β-Ga2O3 in C2/m, Bi on Ga's site, charge +1, spin 1/2, on the Ga site with 6 O at a mean 2.00 Å, about Cs symmetry, nucleus: Ga with 6 O at 1.93 to 2.09 Å, 5.52 Å from the atom with the most spin, mean of 2 alike; DFT-HSE06; ⁶⁹Ga quadrupole coupling constant 11.9 MHz; η 0.12; net unpaired spin inside the atomic Voronoi polyhedron 0.001 electrons; site-projected net spin of s character (PAW sphere) 0.001 electrons
wurtzite GaN, Mg_Ga–As_N, charge 0, spin 1/2, about C3v symmetry, nucleus: Ga with 4 N at 1.91 to 1.96 Å, 3.7 Å from the atom with the most spin, mean of 6 alike; DFT-HSE06; ⁶⁹Ga quadrupole coupling constant -11.8 MHz; η 0.61; net unpaired spin inside the atomic Voronoi polyhedron -0.001 electrons; spin-up minus spin-down p occupation in the atom's PAW sphere -0.001 electrons
InGaZnO4 in P2/m, Rh on Ga's site, Ga and Zn ordered in rows, charge 0, spin 1, about Cs symmetry, nucleus: Ga with 5 O at 1.87 to 2.19 Å, 3.35 Å from the atom with the most spin, mean of 2 alike; DFT-HSE06; ⁶⁹Ga quadrupole coupling constant 11.7 MHz; η 0.47; net unpaired spin inside the atomic Voronoi polyhedron 0.007 electrons; site-projected net spin of s character (PAW sphere) 0.002 electrons; spin-up minus spin-down p occupation in the atom's PAW sphere 0.003 electrons; integrated d spin density inside the atomic PAW sphere 0.003 electrons